First-principles data

Calculations on an ordered monolayer of the carboxylic acid C13H26O2 (R-COOH → RCOO* + ½ H2, R = dodecyl) on bare Ir(111) (5.24 molecules per nm², 1 per cell) with r2SCAN+rVV10 on rev-vdW-DF2 geometries (remark: not checked against measurements; a thicker slab probably binds a little more strongly) yield a ΔE_rxn per molecule (vs uncoated surface + gas, negative if favourable) of -1.78 eV.
Calculations on a C atom (in a molecule with no bond to the surface; bonded to H, 2 C and Hf; one of 10 alike) of intact adsorbed HfCp2Me2 on amorphous Al₂O₃ with 7.2 OH groups/nm² (coverage 0.90 per nm²) with r2SCAN ΔSCF on r2SCAN+rVV10 geometries (remark: its lab check passed, but had no case like this; one small patch, and a learned potential made the glass; the surface is metastable, as it has a lower form) yield a BE(C 1s) relative to E_vac of the surface prior to adsorption (single-line experimental calibration) of 289.29 eV.
Calculations on the step SiH₄* → SiH₃* + H* on Si-precovered CsCl-type RuSi(110) (Ru/Si termination, 14.4 Si nm⁻²) (0.97 nm² cell) with optB88-vdW//rev-vdW-DF2 (remark: not checked against measurements; the surface itself rearranges) yield an energy change of the surface reaction, each species adsorbed on its own of -0.56 eV.
Calculations on the bimolecular oxidative-addition reaction between RuH₂(PF₃)₃(g) and NH₃(g) producing RuH₃(NH₂)(PF₃)₃(g) with ωB97M-V//ωB97X-D3(BJ) (remark: this method missed its lab check on transition metals' reaction enthalpies; a species has a lower, rearranged form; a species is a high-lying triplet, not what would really form) yield a ΔrH(298 K) of 262.6 kJ/mol, a Gibbs free energy of reaction at 100 °C and 1 bar of 305.0 kJ/mol, a Gibbs free energy of reaction at 200 °C and 1 bar of 316.6 kJ/mol, a Gibbs free energy of reaction at 300 °C and 1 bar of 327.9 kJ/mol and a Gibbs free energy of reaction at 400 °C and 1 bar of 338.8 kJ/mol.
Calculations on the Mg_Ga defect near the interface of SiO₂ with the polar faces of GaN (3.5 Å into the GaN from interface 1, the Ga face, (0001), of GaN against SiO2) with TASK (remark: one site in one model; one charge is only metastable; the same calculation in HSE06 missed its lab check) yield an energy of the 0/-1 transition level relative to the valence-band edge of GaN of -0.65 eV.
With r2SCAN meta-GGA, we obtain for tetragonal iridium oxide [P4₂/mnm, #136] (rutile-type structure, in shear on (001) along [010], other stresses relaxed) (remark: run without spin, though a magnetic state lies lower at the highest stress) a strain energy at 36.8% shear strain of 565.9 meV atom⁻¹ and a strain energy at 38.5% shear strain of 617.5 meV atom⁻¹.
Calculations on a single W adatom on Al(111) with Zn in a quarter of its top layer with r2SCAN+rVV10 (remark: a lower site may have been missed; the adatom is metastable, as it's lower once it enters or rearranges the surface; the adatom is partly embedded, or the surface buckles under it; functionals disagree on its spin; the added element's arrangement is assumed) yield an energy change on exchange with a top-layer atom of -3.722 eV.
With r2SCAN meta-GGA, we obtain for the 10 non-hydroxyl O atoms (those within 4 Å of the defect) at interstitial H (charge -1; as a hydroxyl; nearest metals Ga at 2.5 Å, In at 2.6 Å, Ga at 2.8 Å, In at 2.9 Å and Ga at 2.9 Å) in amorphous indium-gallium oxide (1:2 In:Ga) (remark: not checked against measurements; a learned potential made the glass; metals trap two of the electrons, and in HSE06 such forms are almost never as stable as charge +1; includes a lasting rearrangement of the glass; without the cell's charged background, about 0.2 eV higher per unit of positive charge) an average O 1s XPS binding-energy shift (initial-state approximation, referenced to the same atoms without the defect) of 0.21 eV.
With HISS, we obtain for interstitial N in HfZrO4 [Pc] (net spin 1 μB at charge +4 and 0 μB at charge +3, in a metastable form at charge +4) (remark: one charge is never the lowest (negative U); from an extrapolated curve; such values missed their lab check) a ΔE_rel at q = +4, initial geometry q = +3 of 1.34 eV and an electron–phonon coupling strength (Huang–Rhys factor) in charge state +4, from the geometry of charge state +3 of 42.
With r2SCAN meta-GGA, we obtain for an O atom (bonded to 1 In, 1 Ga and 2 Zn; 2.88 Å from the defect) at an O vacancy holding one H (charge -1; as H on metal; the missing O was bonded to 3 In and 1 Zn; nearest metals In at 2.1 Å, In at 2.1 Å, In at 2.4 Å, Zn at 2.4 Å and Zn at 3.0 Å) in amorphous InGaZnO₄ (a-InGaZnO₄) (remark: not checked against measurements; a learned potential made the glass; it may ionize in a larger cell; metals trap two of the electrons, and in HSE06 such forms are almost never as stable as charge +1; without the cell's charged background, about 0.2 eV higher per unit of positive charge; with the core hole its sign may differ) an initial-state O 1s binding energy relative to the average for oxygen in the defect-free film of 0.34 eV and an O 1s binding energy shift without final-state effects, relative to the same atom in the absence of the defect of 0.13 eV.
With r2SCAN on r2SCAN+rVV10 geometries, we obtain for an F atom (bonded to C, and to Si of the surface) of intact adsorbed hexafluorobutadiene on bare (0001) β-Si₃N₄ (coverage 0.67 per nm²) (remark: the surface is metastable, as it has a lower form; at best metastable, as a reacted form is lower) a F Bader charge (ground state) of -0.70 e.
With PBEsol ΔSCF on r2SCAN+rVV10 geometries, we obtain for a C atom (in CH3; bonded to 3 H, and to 3 Co of the surface) of reacted ZnMe2 (split into CH3Zn (on Co) and CH3 (on Co)) on bare Co(0001) (coverage 1.19 per nm²) (remark: its lab check passed, but had no case like this; other products may be lower) a C 1s binding energy (referenced to the Fermi level, calibrated to one measured line) of 283.91 eV.
Calculations on substitutional W on the Hf site near the interface of amorphous HfO₂ on monolayer WS₂ (2.8 Å into the amorphous HfO2 from interface 1, at a site bonded to 6 O) with TASK (remark: one site in one model; shallow levels aren't counted) yield a lowest-energy charge state throughout the monolayer WS₂ gap of 2 e.
With rev-vdW-DF2, we obtain for SiH₂I adsorbed on a silicon-terminated NiSi₂(111) slab precovered with 7.8 chlorine atoms per nm² (1.15 nm² cell) (remark: the surface itself rearranges) a sum of net atomic Bader charges over the adsorbate of 0.15 e, a work function shift upon adsorption of -0.06 eV and a highest unscaled harmonic adsorbate frequency ω_max of 2227 1/cm.
Calculations on the reaction NbCl₅* → NbCl₄* + Cl* on Si-terminated NbSi₂(10-12) precovered with 6.5 CH₃ per nm² (1.53 nm² cell) with rev-vdW-DF2 (remark: this method missed its lab check on clean surfaces' barriers; the surface itself rearranges; includes a transfer of charge that depends on the cell, and is probably overstated; the layer rearranges into a higher form than its reference, and a lower one may exist; may include a further rebuilding of the surface; getting through the layer probably has a higher barrier) yield an activation energy from the adsorbed reactant of 1.02 eV.
Calculations on the reaction SiH3* → SiH2* + H* (decomposition of an adsorbed fragment; the group's H moves to a surface Si atom that is three or more bonds from its site, and its Si atom bonds to a surface Si atom that is two bonds from its site) at the two atoms of one dimer (Si-SiH3 and Si-H) on otherwise bare Si(001)-(2×1) strained −3.0% in plane (2.22 nm² cell) with RPBE//r2SCAN+rVV10 (remark: r2SCAN+rVV10 missed its lab check on barriers; a state with two lone dangling bonds may have a lower, spin-polarized form) yield an energy barrier of the reverse step of 1.37 eV.
With optB88-vdW//rev-vdW-DF2, we obtain for Ru(cyclo[CH2CHCHCHCHCH])(CO)3 adsorbed on Ru(10-15) precovered with 5.9 CO per nm² (1.69 nm² cell) (remark: the same calculation in rev-vdW-DF2 missed its lab check on clean surfaces; an adsorbate's ring lies on the surface, and has nearly left its metal; an adsorbed state may be short-lived) an E_f (vs. Ru(s), CH₄(g), H₂O(g), H₂(g)) of 7.64 eV and a ΔΔE_ads vs. clean surface (positive = weaker binding) of 0.32 eV.
Calculations on a S-on-O substitution complexed with a S-on-O substitution in low quartz (silica) (charge +1, spin 1/2, about C2 symmetry, nucleus: S with 2 Si at 2.13 to 2.15 Å, part of the defect and with the most spin, mean of 2 alike) with r2SCAN on HSE06 geometries (remark: the isotropic part lacks core polarization) yield a ³³S Fermi contact hyperfine coupling of 78.3 MHz and a b(³³S) [A∥ = a + 2b] of 45.4 MHz.
Calculations on the gas-phase dissociative ionization e⁻ + ScEt2(NH2) → ScEt(NH2) + C2H5⁺ + 2 e⁻ with CCSD(T)//ωB97X-D3(BJ) (remark: not checked against measurements) yield a 0 K thermochemical limit for the reaction of 11.07 eV.
Calculations on an O atom (bonded to 3 Al at 1.76 to 2.08 Å; 4.8 Å from the defect's centre; 3.5 Å into the amorphous Al2O3 from the other interface) at an O vacancy (charge 0; 5.4 Å into the amorphous Al2O3 from the interface) in a stack of amorphous Al₂O₃ on (-201) β-Ga₂O₃ with HSE06 ΔSCF (remark: atoms' shifts narrowly missed their lab check; one small model of the interface; the glass has partly ordered) yield a ΔEB(O 1s) relative to the same atom in the defect-free system of -0.07 eV.
With DFT-LDA, we obtain for an antiparallel bilayer of CdI2-type ZnBr2 on ZrSe2 in AbC BaC stacking (sites lettered from the bottom, anions in capitals, strained to a common lattice) (remark: not checked against measurements; rough, as the gap is nearly or fully closed) a VBM relative to the vacuum level above of -5.521 eV and a vacuum-aligned CBM (top-side vacuum reference) of -5.378 eV.
Calculations on an O atom (bonded to 3 Hf at 2.07 to 2.45 Å and 1 Ti at 2.10 Å; 3.3 Å from the defect's centre; 2.0 Å into the amorphous HfO2 from the electrode's outer plane) at interstitial H (4.0 Å into the amorphous HfO2 from the electrode's outer plane) in a stack of amorphous HfO2 and amorphous SiO2 between TiN(001) electrodes with 1.7 more O per nm² with LAK ΔSCF on r2SCAN geometries (remark: atoms' shifts narrowly missed their lab check; one small model of the interface; the stack has a lower, rebuilt form; includes a wider rearrangement of the stack; the oxide's binding energies are probably too high) yield an O 1s BE (vs. EF, calibrated to one measured line) of 531.06 eV.
Calculations on a Pca2_1 Hf₀.₅Zr₀.₅O₂ (001) slab in vacuum (6 cation layers) (polar axis c, Hf and Zr in alternate planes, 1×2 cell, with 2 × (OH⁻ added on the positive face and H⁺ added on the negative face), doped with 1 Ca for Hf and 1 O vacancy per 53 Å² cell, dopants in the outermost cation layer at the polarization's positive face) with r2SCAN on r2SCAN+rVV10 geometries (remark: the same calculation in r2SCAN+rVV10 missed its lab check; includes a lasting rearrangement of the host; includes a rearrangement of a face with the dopants in the middle) yield a segregation energy of Ca from the film's middle, negative if favorable of -0.562 eV per Ca.
With optB88-vdW//rev-vdW-DF2, we obtain for the reaction AlH2(N(CH3)3)* → AlH(N(CH3)3)* + H* on Al-terminated D023-ZrAl3(110) (remark: this method puts whole depositions too far uphill) an energy change of the surface reaction, each species adsorbed on its own of 0.18 eV.
Calculations on P migration by the interstitial mechanism in TiC [Fm-3m] (at rest P takes a site of C and pushes that atom out) with r2SCAN+rVV10 + harmonic transition-state theory on rescaled r2SCAN geometries and vibrations (remark: not checked against measurements; the lowest interstitial has a host atom off its site, which may take a high barrier to reach; in the undisturbed crystal it would dissolve less, bind to vacancies more strongly and perhaps move faster; a lower path may have been missed; most of the impurity would be trapped at vacancies, so a measured diffusivity would be lower; reaching this path from the most stable site may cost more) yield a log10 diffusivity (m²/s, T = 100 °C) of -53.8, a log10 diffusivity (m²/s, T = 400 °C) of -33.1, a log10 diffusivity (m²/s, T = 800 °C) of -23.5, an Arrhenius activation energy Ea of diffusion at 400 °C of 3.44 eV and a log10 of the diffusion pre-exponential factor D0 (m²/s) at 400 °C of -7.3.
Calculations on the homogeneous gas-phase protolytic reaction between AlH(CH₃)(NH₂) and NH₃ producing AlH(NH₂)₂ and CH₄ with transition-state theory with Eckart tunneling on PBE0-D3(BJ)//ωB97X-D3(BJ) (remark: the same calculation in ωB97M-V missed its lab check on rates) yield a log10 k at 100 °C (high-pressure limit, k in cm³ molecule⁻¹ s⁻¹) of -16.7, a log10 k at 200 °C (high-pressure limit, k in cm³ molecule⁻¹ s⁻¹) of -16.0, a log10 k at 300 °C (high-pressure limit, k in cm³ molecule⁻¹ s⁻¹) of -15.4 and a log10 k at 400 °C (high-pressure limit, k in cm³ molecule⁻¹ s⁻¹) of -15.0.
Calculations on subsurface interstitial H under the TiN(100) surface (1.4 H atoms/nm², most stable site up to 2.15 Å deep) with rev-vdW-DF2 yield a frozen-host frequency of the lowest-lying of the three vibrational modes of the hydrogen atom of 866 1/cm, a ν_mid(H) (middle of 3 modes, fixed host) of 1255 1/cm and a highest of the three H normal-mode frequencies in a rigid host of 2681 1/cm.
With PBE0-D3(BJ) on r2SCAN+rVV10 geometries, we obtain for the reaction Si-C + H2S → Si-SH + H-C of one molecule with one Si-C bond in Si₄₂C₁₀O₆₄ model of amorphous silicon oxycarbide containing 9 at.% carbon and no hydrogen (at one 2.05 Å bond picked for a low transition state, with the attacked Si bonded to 2 O and 2 C, and the leaving C to 4 Si at angles of 100°, 101° and 113° to the bond) (remark: barely checked against measurements; the glass is a bond-switching model; probably about 0.2 eV too low, to judge by coupled cluster on molecules) an energy of the transition state with respect to the separated reactants (free molecule and glass) of 1.49 eV and an activation barrier ΔE‡ referenced to the molecule's most stable precursor state at the bond of 1.98 eV.
Calculations on an In atom (bonded to 6 O; 3.36 Å from the defect) at an O vacancy holding one H (charge -1; as H on metal; the missing O was bonded to 4 In; nearest metals In at 2.0 Å, In at 2.0 Å, In at 2.5 Å, In at 2.5 Å and Zn at 3.4 Å) in amorphous In-Ga-Zn oxide (In:Ga:Zn = 10:1:1) with r2SCAN meta-GGA (remark: not checked against measurements; a learned potential made the glass; it may ionize in a larger cell; metals trap two of the electrons, and in HSE06 such forms are almost never as stable as charge +1; without the cell's charged background, about 0.2 eV higher per unit of positive charge; with the core hole its sign may differ) yield an initial-state In 1s binding energy relative to the average for indium in the defect-free film of 0.38 eV and an In 1s binding energy shift without final-state effects, relative to the same atom in the absence of the defect of 0.00 eV.
With PBEsol ΔSCF on r2SCAN+rVV10 geometries, we obtain for a surface O atom (bonded to H and Ti, and to Ti of the adsorbate; 0.3 Å above the adsorbate-free surface's top heavy atom) beside the adsorbed product of the step O-H* + TiBr4 → O-TiBr3* + HBr on hydroxyl-covered anatase TiO₂(001) with a terminal OH density of 4.7 × 10¹⁴ cm⁻² (coverage 0.78 per nm²) (remark: its lab check passed, but had no case like this; the real surface's full reconstruction is left out; the product may have lower forms) a BE(O 1s) relative to E_vac of the surface prior to adsorption (single-line experimental calibration) of 537.26 eV and an O 1s relative binding energy (substrate line set to zero) of 1.58 eV.
Calculations on Al(C2H5)3I adsorbed on Al/Cu-terminated θ-CuAl2(101) with rev-vdW-DF2 yield a minimum adsorbate–surface I–Al distance of 2.70 angstrom, a minimum adsorbate–surface I–Cu distance of 2.91 angstrom, a largest Al-C bond length inside the adsorbate of 2.01 angstrom, a largest C-C bond length inside the adsorbate of 1.54 angstrom and an Al–I bond distance in the adsorbate of 2.97 angstrom.
Calculations on an In-on-Al substitution in cubic platinum dialuminide [Fm-3m, #225] with r2SCAN meta-GGA (remark: not checked against measurements) yield a solution energy of In relative to bulk In and bulk Al of 0.90 eV.